{"compound": "amorphous SiO2 with 4.1 OH per nm²", "system": "reaction O-H* + Ru(EtCp)2 → O-Ru(EtCp)* + EtCpH (Ru(EtCp)2 = bis(ethylcyclopentadienyl)ruthenium) at a full inhibitor layer of dichlorodimethylsilane (bound by SiMe2Cl2 + H* → SiC2H6Cl* + HCl; 2.8 per nm²), less one molecule per cell,, 1.45 nm² cell", "method": "rev-vdW-DF2//r2SCAN+rVV10", "remark": "not checked against measurements; one patch of a glass that a learned potential made; the slab has a lower form", "transition-state energy (relative to the separated reactants) [eV]": 1.66, "activation barrier (from the adsorbed state) [eV]": 2.41, "reaction energy (from the separated reactants to the adsorbed products) [eV]": 1.12, "reaction energy (from the separated reactants to the separated products) [eV]": 1.86}
{"compound": "clean W(110)", "system": "reaction C3H9Si* + H2O → C3H10Si + OH* at a full inhibitor layer of chlorotrimethylsilane (bound by SiMe3Cl → SiC3H9* + Cl*; 2.0 per nm²), 1.48 nm² supercell", "method": "optB88-vdW//r2SCAN+rVV10", "remark": "r2SCAN+rVV10 missed its lab check on layers' densities and losses; the products lie above the transition state", "transition-state energy (relative to the separated reactants) [eV]": -0.12}
{"compound": "bare Cu(111)", "system": "reaction C5H7O2* + H2 → Hacac + H* at a full inhibitor layer of acetylacetone (enol) (bound by Hacac → C5H7O2* + ½ H2; 2.7 per nm²), 1.48 nm² cell", "method": "RPBE//r2SCAN+rVV10", "remark": "r2SCAN+rVV10 missed its lab check on layers' densities and losses", "transition-state energy (relative to the separated reactants) [eV]": 0.67, "largest barrier from a minimum on the path itself [eV]": 0.25, "reaction energy (from the separated reactants to the adsorbed products) [eV]": 0.01, "reaction energy (from the separated reactants to the separated products) [eV]": -1.29, "desorption energy of the gaseous product [eV]": -1.30}
{"compound": "amorphous Al2O3 surface with an OH density of 7.2 nm⁻²", "system": "reaction O-[C4H12NSi]* + MoCp2H2 → O-MoH(C5H5)2* + [C4H12NSi]H (MoCp2H2 = bis(cyclopentadienyl)dihydridomolybdenum) at a full inhibitor layer of bis(dimethylamino)dimethylsilane (bound by SiMe2(NMe2)2 + H* → SiC4H12N* + C2H7N; 1.8 per nm²), less one molecule per cell,, 1.11 nm² supercell", "method": "r2SCAN+rVV10", "remark": "not checked against measurements; from a constrained structure, not a true saddle; one patch of a glass that a learned potential made; the slab has a lower form", "transition-state energy (relative to the separated reactants) [eV]": 2.10, "activation barrier (from the adsorbed state) [eV]": 3.22}
{"compound": "clean Ru(0001)", "system": "reaction Ru(tmm)(CO)3 → Ru(tmm)(CO)2* + CO* (Ru(tmm)(CO)3 = tricarbonyl(trimethylenemethane)ruthenium) at a full inhibitor layer of pyridine (bound by pyridine → pyridine*; 2.5 per nm²), less one molecule per cell,, 1.57 nm² supercell", "method": "r2SCAN+rVV10", "remark": "not checked against measurements", "transition-state energy (relative to the separated reactants) [eV]": -3.64, "shift of the transition-state energy by the inhibitor (inhibited less uninhibited surface, each at its best site) [eV]": 0.30, "reaction energy (from the separated reactants to the adsorbed products) [eV]": -3.69}
{"compound": "amorphous Si3N4 bearing 4.3 fluorine atoms and 4.3 NH groups per square nanometer", "system": "reaction HfCp(NMe2)3 → Hf(C5H5)(NMe2)2* + NMe2* (opening one of the surface's Si-N bonds; HfCp(NMe2)3 = (cyclopentadienyl)tris(dimethylamido)hafnium), 1.16 nm² supercell", "method": "HSE06-D3(BJ)//r2SCAN+rVV10", "remark": "r2SCAN+rVV10 missed its lab check on barriers; a higher saddle may lie on the way; crowded by its periodic images; its edge-sharing tetrahedra may be unusually reactive; one patch of a glass that a learned potential made; the saddle covers only part of the step; the slab has a lower form", "transition-state energy (relative to the separated reactants) [eV]": -0.89}
{"compound": "amorphous HfO2 with 6.7 OH per nm²", "system": "reaction O-H* + Hf(MeCp)2Me(OMe) → O-Hf(MeCp)2Me* + MeOH (Hf(MeCp)2Me(OMe) = methoxo(methyl)bis(methylcyclopentadienyl)hafnium) at a full inhibitor layer of bis(dimethylamino)dimethylsilane (bound by SiMe2(NMe2)2 + H* → SiC4H12N* + C2H7N; 1.7 per nm²), less one molecule per cell,, 1.19 nm² cell", "method": "HSE06-D3(BJ)//r2SCAN+rVV10", "remark": "not checked against measurements; one patch of a glass that a learned potential made", "transition-state energy (relative to the separated reactants) [eV]": -0.58, "activation barrier (from the adsorbed state) [eV]": 1.09, "shift of the transition-state energy by the inhibitor (inhibited less uninhibited surface, each at its best site) [eV]": 0.27, "reaction energy (from the separated reactants to the separated products) [eV]": -0.53}
{"compound": "clean (100)-oriented TiN surface", "system": "reaction [C5H9O2]* + MoCl5 → Cl* + [C5H9O2]MoCl4* at a full inhibitor layer of pivalic acid (bound by tBuCOOH → C5H9O2* + ½ H2; 3.9 per nm²), 1.78 nm² supercell", "method": "optB88-vdW//r2SCAN+rVV10", "remark": "not checked against measurements; from a constrained structure, not a true saddle; the reference layer relaxed to a lower form", "transition-state energy (relative to the separated reactants) [eV]": 2.42}